DFT results

Q: What does harmonic transition-state theory on optB88-vdW//rev-vdW-DF2 give for Ru(cyclo[C(CHCH₃)CHCHCHCHCH])(chd)* dissociation on Ru(10-11) (forming Ru(chd)* + cyclo[C(CHCH₃)CHCHCHCHCH]*) (chd: 1,3-cyclohexadiene) (remark: the same calculation in rev-vdW-DF2 missed its lab check on barriers; no saddle, and the path may rise further)?
A: The log10 kf(200 °C) in s⁻¹ is 8.8, the log10 kf(300 °C) in s⁻¹ is 9.4, the log10 kf(400 °C) in s⁻¹ is 9.9 and the base-10 logarithm of the per-site reverse rate constant in s⁻¹ at 300 °C and unit coverages is 5.7.

Q: What does HSE06 on r²SCAN+rVV10 geometries give for vacancy-compensated Sr-doped Hf₀.₅Zr₀.₅O₂ (monoclinic, P21/c) with 6.25% Sr on cation sites and 3.12% vacancies on O sites (stress-free, Hf₁₅Zr₁₅Sr₂O₆₂ SQS supercell, one configuration) (remark: not checked against measurements)?
A: The highest occupied energy level vs. that of the polar Pca2_1 polymorph, aligned on the anions is 0.00 eV and the conduction band minimum relative to that of the polar Pca21 phase (aligned at the anions) is 0.20 eV.

Task: estimate the r2SCAN meta-GGA result for V_Ge near the interface of a pseudomorphic Si₀.₇₅Ge₀.₂₅ epilayer on Si(001) (0.7 Å into the Si0.75Ge0.25 from interface 1, at a site bonded to 4 Si, Fermi level at the VBM of Si0.75Ge0.25, against Ge) (remark: one site in one model; not checked against measurements).
Answer: formation energy of the defect with charge q = -2 4.22 eV

Q: What does r²SCAN+rVV10 give for P21/c Hf₀.₂₅Zr₀.₇₅O₂ with 3.12% of the cations replaced by Ce (stress-free, Zr₂₄Hf₇CeO₆₄ SQS supercell, one configuration) (remark: not checked against measurements)?
A: The theoretical energy band gap (counting any defect levels) is 2.48 eV.

Task: estimate the r²SCAN-D4/SMD//B3LYP-D4 with no outer waters result for the displacement of H₂O from [In(NH₃)(H₂O)₅]³⁺ by NH₃ to form [In(NH₃)₂(H₂O)₄]³⁺ in aqueous solution (remark: the same calculation in ωB97M-V/SMD missed its lab check; the method's mean absolute error on like measurements is 8.8 log units).
Answer: log stability constant (log₁₀ K) at 25 °C 6.4

Task: estimate the ωB97M-V//ωB97X-D3(BJ) result for the gas-phase dissociation HfCl2(OtBu)⁺ → HfCl(OtBu)⁺ + Cl (remark: not checked against measurements).
Answer: dissociation energy at 0 K 4.89 eV

Task: estimate the HSE06 hybrid DFT result for interstitial F in amorphous In-Ga-Zn oxide (In:Ga:Zn = 10:1:1) (at a site where it rests at charge -1 as a fluoride ion, with F bonded to In at 2.16 Å, In at 2.23 Å, In at 2.34 Å, Fermi level at the conduction band minimum, against ½F2) (remark: a learned potential made the glass; not checked against measurements; one site in one model).
Answer: formation energy at charge -1 -2.91 eV

Q: What does r2SCAN meta-GGA give for a Zn atom (bonded to 4 O; 3.10 Å from the defect) at interstitial H (charge -1; as H on metal; nearest metals In at 1.8 Å, In at 2.3 Å, Zn at 2.4 Å, Zn at 3.0 Å and Zn at 3.1 Å) in amorphous In-Ga-Zn oxide (In:Ga:Zn = 2:1:1) (remark: such values missed their lab check; a learned potential made the glass; usually not the lowest form at this charge)?
A: The C_Q (e²qQ/h) of ⁶⁷Zn is 20.6 MHz and the electric-field-gradient (EFG) asymmetry η is 0.55.